Simulation summary

orthorhombic LiBr·H2O (Pmma) | hybrid DFT (HSE06) | computed smallest direct gap: 5.89 eV | computed band gap in the presence of spin-orbit coupling: 5.75 eV